compound & space group & method & average volume per atom [A^3/atom] \\
\hline
monoclinic Pb$_{3}$SSe$_{2}$ & C2/m & HSE06 & 28 \\
orthorhombic intermetallic V$_{3}$Cu & Cmmm & r²SCAN+D3(BJ) & 12 \\
Be2HgZnSeTe3 & Pmm2 & HSE06 & 25 \\
Ba2Au6ZnGa & R-3m & r²SCAN & 24 \\
orthorhombic Mg$_{2}$Sc$_{4}$SnSi$_{3}$ (magnesium scandium tin silicide) & Amm2 & r²SCAN & 20 \\
orthorhombic Hf$_{2}$ZrNi$_{4}$Ge$_{2}$Si$_{2}$ & Imm2 & PET-OMat-S (machine-learned potential) & 15 \\
tetragonal Mn$_{2}$IrRh$_{2}$PtGa$_{2}$ & P$\bar{4}$m2 & PBEsol & 14 \\
CdHgMg4S4Se2 & Pm & PET-OMAD-S (machine-learned potential) & 24 \\
monoclinic TiVWFe$_{7}$Co$_{2}$ & Cm & PBEsol & 11 \\
tetragonal CdCuSi$_{2}$P$_{4}$ & I$\bar{4}$ & PBEsol & 19 \\
monoclinic NaLa$_{2}$TlSe$_{4}$ (sodium lanthanum thallium selenide) & P2/m & r²SCAN & 31 \\
orthorhombic LaCrCl$_{3}$F$_{3}$ & Fmm2 & MACE-MPA-0 (machine-learned potential) & 26 \\
La4PdPSe2 & P2/m & r²SCAN & 28 \\
LaMnSbO6 & P312 & r²SCAN & 13 \\
rhombohedral Cs$_{3}$BiTe$_{3}$ (cesium bismuth telluride) & R3m & MACE-MPA-0+D3(BJ) (machine-learned potential) & 48 \\
orthorhombic intermetallic TiMo$_{3}$ & Cmmm & PET-OMAD-S (machine-learned potential) & 15 \\